Simulation summary

| Formula | Space group | System | experiment | Method | Remark | Mean electron mass [electron masses] |
|---|---|---|---|---|---|---|
| tetragonal Ba2AgSbO6 | I4/m | +1.2% [001] uniaxial strain | - | HSE06 hybrid DFT | - | 4.58 |
| triclinic In2AlGaS4 | P1 | - | - | r2SCAN meta-GGA | - | 0.25 |
| triclinic C4H4TlI3N2 | P-1 | +1.5% [010] uniaxial strain | - | DFT-LDA | doubtful | 2.24 |
| rhombohedral InF3 (indium(III) fluoride) | R-3c | - | - | r2SCAN meta-GGA | - | 0.50 |
| tetragonal GaN (gallium(III) nitride) | P42/mnm | - | GaN (phase not stated): electron mass 0.2 m_e (isotropic, conduction band minimum) | r2SCAN+rVV10 | - | 0.19 |
| rhombohedral Al6N5As | R3 | - | - | rSCAN | - | 0.26 |
| monoclinic C6H6N2OS2 | P21 | - | - | DFT-LDA | doubtful | 7.37 |
| tetragonal KLiSe | P4/nmm | - | - | DFT (PBEsol) | - | 0.27 |
| rhombohedral Be2Zn5S7 | R3m | +3% (0001) biaxial strain, out-of-plane dimension fixed | - | r2SCAN+rVV10 | - | 0.25 |
| cubic RhBiS | P213 | pressurized to 3 GPa | - | TASK | doubtful | 0.46 |
| NaAu3HfTe4 | P-43m | +3.6% biaxial strain in the (001) plane | - | TPSS | - | 0.13 |
| rhombohedral CaAlSbS | R3m | - | - | DFT-LDA | doubtful | 0.75 |
| Y6WS12 | R-3 | -2.4% biaxial strain in the (0001) plane | - | HSE06 hybrid DFT | - | 0.72 |
| Cs2PbHgCl6 | Fm-3m | -3.6% uniaxial strain along [111] | - | DFT (PBEsol) | doubtful | 0.27 |
| rhombohedral HgZnO2 | R-3m | biaxial ε∥ = -2.4%, (10-10) plane | - | r2SCAN meta-GGA | doubtful: a label or description may not fit the structure that was computed | 0.43 |
| Al4PAsSb2 | Cm | +3% uniaxial strain along [001], other dimensions held | - | HSE06 hybrid DFT | doubtful | 0.33 |
| orthorhombic PbCdSe2 | Pmc21 | - | - | r2SCAN meta-GGA | - | 0.47 |
| In4Al3Sb7 | R3m | R3m order with 29% unlike pairs | - | r2SCAN meta-GGA | - | 0.05 |
| C34H44 | P-1 | at 1.5 GPa | - | HSE06+D3 | doubtful | 3.15 |
| tetragonal In2CS | I-42d | +4.5% [110] uniaxial strain | - | DFT (PBEsol) | - | 0.06 |
| monoclinic AsSe (arsenic monoselenide) | P21/c | - | - | rev-vdW-DF2 | - | 0.53 |
| CaC2 | I4/mmm | -3.6% biaxial strain in the (110) plane, other dimensions held | - | WC | doubtful | 0.39 |
| orthorhombic CCl3F | Pnma | pressurized to 6 GPa | - | rVV10 | doubtful | 2.62 |
| tetragonal SnZrTi2O8 | P422 | - | - | LAK | - | 0.65 |
| Ge7Si | P-4m2 | -2.4% biaxial strain in the (001) plane, other dimensions held | - | DFT (PBEsol) | doubtful: the gap is so narrow that the bands may be inverted | 0.11 |
| monoclinic CsKO2 | C2/c | - | - | DFT (PBEsol) | - | 0.95 |
| CuAl2AsSe2 | I-4m2 | - | - | MS-B86bl | - | 0.18 |
| B6As5Sb | Pm | - | - | DFT-LDA | doubtful | 0.29 |
| monoclinic C6Cl4O2 | P21/c | biaxial ε∥ = -1.5%, (001) plane | - | rVV10 | doubtful | 3.34 |
| N-niobia | - | - | Nb2O5 (α): electron mass 4 m_e (oxygen-deficient, n-type, Seebeck effect) | HSE06 hybrid DFT | - | 0.66 |
| trigonal PbBeZn2Se4 | P3m1 | - | - | HSE06 hybrid DFT | - | 0.91 |
| Ca2ZnS3 | P-3m1 | - | - | r2SCAN meta-GGA | - | 0.51 |